compound  symmetry  case  theory  remark  result
D03 triiron aluminide  -  zinc substitutional on aluminum, 1 in 8  PBEsol  -  mean density of states in a window of roughly ±0.4 eV centred on E_F 0.971 states/eV per atom; spin polarization P close to the Fermi level -27.14 %; net μ_spin per cell 46.89 μ_B; maximum local spin moment 2.296 μ_B
ZnSiN2  P3m1  (11-20) surface, 4.6 Å film  HSE06@PBE  -  electron affinity (EA) 4.06 eV
Fe  I4/mmm  Ru substituting for Fe, 1 in 32  MACE-MPA-0 (machine-learned potential)  doubtful  substitution energy 0.44 eV
MoTaSe₄  P6̄m2  neutral selenium vacancy defect (next to 3 Ta), 24-atom cell, from the pure elements  r2SCAN+rVV10  -  formation energy 3.05 eV
LiAsSe2  C2/m  (110) surface, 10.8 Å film  PBEsol  -  surface energy σ 0.17 J m-2
antimony(III) sulfide (Sb₂S₃)  C2/m  sheet, 2 layers  PBE+D3(BJ)  -  average nearest-neighbor distance ⟨d_NN⟩ 2.508 Å; z_max − z_min of the atomic positions 15.63 Å; avg. interlayer spacing 9.009 Å
Hf3S3Te2Se  P31m  -  optB88-vdW  doubtful: it includes the strain energy of another functional's geometry  ΔE_f -1.46 eV/atom
Al₃Sb₂P(100) surface  I4̄m2  10.6 Å film  PBE  -  surface energy σ 0.57 J m-2
ordered Sn₀.₅Ge₀.₅Se  Cm  -  MACE-MPA-0 (machine-learned potential)  doubtful: it relaxed to a cell whose proportions differ from the given one's by over 8%  mean atomic volume 25.0 Å³/atom
NiSi2  -  (111) film, about 12 Å thick, with V for the outermost Si  PBEsol  -  mean density of states in a window of roughly ±0.2 eV centred on E_F 0.627 states/eV per atom; spin polarization P close to the Fermi level 77.42 %; maximum local spin moment 1.171 μ_B
anti-NiAs-type niobium mononitride  -  -  PBEsol  -  mean density of states in a window of roughly ±0.2 eV centred on E_F 0.201 states/eV per atom; avg. Fermi velocity v_F 4.761 10⁵ m/s
TaTiBa₂O₆  Cmmm  nitrogen substitutional on oxygen (next to 2 Ti), 1 in 18  SevenNet-l3i5 (machine-learned potential)  -  substitution energy 2.80 eV
ZnCa₂Ge₃H₂  Pm  strontium substitutional on calcium (site 1 of 2), 1 in 8  PET-OMat-S (machine-learned potential)  -  substitution energy -0.11 eV
AgKTe(100) surface  P4/nmm  14.2 Å film  HSE06  -  computed E_g (direct) 1.628 eV
MoPt2Si3  Pmc21  Ge substituting for Si (next to 1 Mo, 5 Pt and 2 Si), 1 in 12  PBE  doubtful: it includes the strain energy of another functional's geometry  substitution energy 0.50 eV
ordered Mg₀.₅Zn₀.₅GeO₃  R3  -  PBE0+D3(BJ)  -  computed widest band gap in the vicinity of the Fermi level 5.674 eV; computed HOMO-LUMO energy gap ΔE_HL 5.674 eV
6H-SiC  P63mc  neutral C-on-Si antisite (site 2 of 3), 48-atom cell, C-rich  PBE  doubtful: it includes the strain energy of another functional's geometry  formation energy 2.96 eV
AlGaMg₃O₆  R3m  neutral gallium vacancy defect, 44-atom cell, from the pure elements  r2SCAN+D3(BJ)  doubtful: it includes the strain energy of another functional's geometry  formation energy 9.52 eV
lead difluoride (PbF₂)  Fm3̄m  antimony substitutional on lead, 1 in 8  MACE-MPA-0 (machine-learned potential)  -  substitution energy 1.66 eV
PdHf₂(110) surface  I4/mmm  6.9 Å film  PBEsol  -  average nearest-neighbor distance ⟨d_NN⟩ 2.766 Å; geometric slab thickness excluding atomic radii 4.463 Å; closest atom–atom distance 2.746 Å
GaIn₂P₃(100) surface  I4̄m2  8.1 Å film  PBEsol  -  ionization potential (IP) 5.19 eV
ordered Ge₀.₇₅Si₀.₂₅O₂  Cmmm  arsenic substitutional on oxygen (site 3 of 3), 1 in 16  vdW-DF-cx  -  computed HOMO-LUMO energy gap ΔE_HL 0.265 eV
ordered Ga₀.₅Al₀.₅(101̄0) surface  R3̄m  10.1 Å film  PBE+D3  doubtful: it includes the strain energy of another functional's geometry  surface energy σ 0.80 J m-2
NbAl12  Im-3  neutral Al vacancy, 26-atom cell  PBEsol  -  average outward relaxation of the first-neighbor shell around the defect -0.010 Å; largest displacement of a host atom 0.215 Å
NbHfN₂(112̄0) surface  P3̄m1  7.5 Å film  r2SCAN  -  electron work function 4.12 eV
Sn5Ge11  Pmm2  -  PBE  -  mean density of states in a window of roughly ±0.4 eV centred on E_F 0.054 states/eV per atom
TiHf₂C₃  I4/mmm  -  r2SCAN+SOC  -  mean density of states in a window of roughly ±0.2 eV centred on E_F 0.122 states/eV per atom
wurtzite cuprous chloride(101̄0) surface  -  13.2 Å film  LDA+U  -  ionization potential (IP) 6.74 eV
Fe₄LaP₁₂  Im3̄  -  optB88-vdW  -  mean density of states in a window of roughly ±0.4 eV centred on E_F 0.297 states/eV per atom
SnSi₂CGe₂  P1  bismuth substitutional on tin (next to 2 C and 2 Ge), 1 in 6  LDA  doubtful: it includes the strain energy of another functional's geometry  substitution energy 0.23 eV
m-hafnium dioxide  -  neutral oxygen vacancy defect (4-fold site), 24-atom cell, O-rich  AM05  doubtful: it includes the strain energy of another functional's geometry  formation energy 6.49 eV
ordered Zr₀.₅Ti₀.₅S  P4mm  -  PBEsol  -  lattice parameter along the a axis 3.474 Å; c-axis lattice parameter 5.352 Å; crystallographic density D_x 5.224 g/cm3; average nearest-neighbor distance ⟨d_NN⟩ 2.528 Å; closest atom–atom distance 2.525 Å